r2SCAN gives Ga₂SiO₅ (Pnma) (under 3 GPa) a distance from silicon to the furthest atom in its first coordination sphere of 1.641 Å and a volume strain εV of -1.882 %.